Simulation summary

Crystal & Symmetry & System & Method & Remark & Result \\
\hline
4H-SiC & P63mc & B on C's site next to Mg on Si's site & r²SCAN & B_C–Mg_Si can rearrange into a lower defect & ΔE relative to the closest pair (lowest found, q = -3, d = 3.15 Å) -1.06 eV; ΔE relative to the closest pair (lowest found, q = -3, d = 3.61 Å) -1.09 eV; ΔE relative to the closest pair (lowest found, q = -3, d = 4.4 Å) -1.09 eV \\
RbGd2CuS4 & Cmcm & (130) surface, ending in half a plane of Cu over Rb, from the bulk band edges & HSE & - & E$_{vac}$ − E$_{CBM}$ 2.83 eV \\
Fe$_{5}$Al$_{2}$Si & I4/mmm, #139 & (101)-oriented surface, top layer half a plane of Fe, then Si and, on the other side, top layer half a plane of Fe, then Al, Fe and Fe & r²SCAN & - & surface energy averaged over both terminations 2.15 J m-2; mean tensile surface stress averaged over in-plane directions 1.5 N/m \\
KLuS$_{2}$ & R$\bar{3}$m, #166 & (10$\bar{1}$4)-oriented surface, top layer S, then KLu & r²SCAN & - & Δz of surface S (positive away from the slab center) 0.01 Å \\
double perovskite Sr$_{2}$CaTeO$_{6}$ & - & - & r²SCAN & - & Te–O nearest-neighbor distance 1.93 Å; Ca–O nearest-neighbor distance 2.28 Å; Sr–O nearest-neighbor distance 2.53 Å \\
beta-K2SO4-type Cs$_{2}$ZnCl$_{4}$ & - & (100)-oriented surface, top layer Cl, then Cs, from the bulk band edges & r2SCAN+rVV10 & - & E$_{vac}$ − E$_{CBM}$ 1.15 eV \\
ordered Mg$_{0.5}$Zn$_{0.5}$Se & Pmn2$_{1}$, #31 & Al$_{Zn}$ center & HSE & - & donor level (+1/0) above E$_{v}$ 2.97 eV; donor level (+1/0) below E$_{c}$ 0.04 eV \\
AgZnInSe3 & Cm & Ag on Zn's site & r2SCAN+rVV10 with HSE06 band edges & - & number of unpaired spins in charge state 0 1; number of unpaired spins in charge state -1 0.00 \\